Simulation summary

r2SCAN gives tetragonal Sc2Pd3AgSi4 (P4/nmm) an average volume per atom of 16 Å³ per atom.

r2SCAN predicts that hexagonal LiCuBe4 (P63mc) has an average volume per atom of 9 Å³ per atom.